Simulation summary

Crystal & Case & Functional & Remark & Result \\
\hline
amorphous Al$_{2}$O$_{3}$ with 7.2×10¹⁴ OH/cm² & reaction O-[C10H23Si]* + MoO2Cl2 → O-MoOCl2(O[C10H23Si])* at a full inhibitor layer of (dimethylamino)dimethyl(octyl)silane (bound by SiMe2(nOct)(NMe2) + H* → SiC10H23* + C2H7N; 2.7 per nm²), less one molecule per cell,, A = 1.11 nm² per cell & r²SCAN+rVV10 & not checked against measurements; one patch of a glass that a learned potential made; the slab has a lower form & transition-state energy (relative to the separated reactants) 0.35 eV; activation barrier (from the adsorbed state) 0.87 eV; reaction energy (from the separated reactants to the adsorbed products) -0.95 eV \\
amorphous HfO$_{2}$ with 6.7×10¹⁴ OH/cm² & reaction HfCl4 → HfCl3* + Cl* at a full inhibitor layer of 1,2-ethanedithiol (bound by ethanedithiol + OH* → C2H5S2* + H2O; 3.3 per nm²), less one molecule per cell,, A = 1.19 nm² per cell & HSE06-D3(BJ)//r²SCAN+rVV10 & not checked against measurements; one patch of a glass that a learned potential made; the inhibitors move aside, over an unknown barrier; the top may be a constrained point on the way into the layer & transition-state energy (relative to the separated reactants) -1.09 eV; shift of the transition-state energy by the inhibitor (inhibited less uninhibited surface, each at its best site) 1.28 eV \\
amorphous Ta$_{2}$O$_{5}$ (4.7 OH/nm²) after O-H* + RuCpEt(CO)2 → O-Ru(C$_{5}$H$_{5}$)(CO)$_{2}$* + C$_{2}$H$_{6}$ & H2 adsorbed, A = 1.27 nm² per cell & transition-state theory on optB88-vdW//r²SCAN+rVV10 & not checked against measurements; one patch of a glass that a learned potential made; the slab has a lower form & log10 of the rate constant of molecular desorption in s⁻¹ (150 °C) 12.9; log10 of the rate constant of molecular desorption in s⁻¹ (250 °C) 12.9; log10 of the rate constant of molecular desorption in s⁻¹ (350 °C) 12.9; log10 of the rate constant of molecular desorption in s⁻¹ (450 °C) 12.9 \\
amorphous TiO$_{2}$ with 4.1 OH/nm², functionalized by O-H* + MoO$_{2}$Br$_{2}$ → O-MoO$_{2}$Br* + HBr & reaction MoO2Br* + H2 → MoHOBr(OH)*, 1.46 nm² slab cell, gas phase at 10 Pa & transition-state theory on HSE06-D3(BJ)//r²SCAN+rVV10 & not checked against measurements; one patch of a glass that a learned potential made; the precursor's own reaction is doubtful; with estimated vibrations & log10 of the rate constant of the reaction from the adsorbed state in s⁻¹ (250 °C) -6.1 \\